Computed values

HISS predicts that an O vacancy in amorphous In-Ga oxide (In:Ga = 1:5) (32 sampled sites that can trap electrons, Fermi level at the conduction band minimum) (remark: a learned potential made the glass; not checked against measurements) has a share of sites whose stable charge is +2 of 9 %.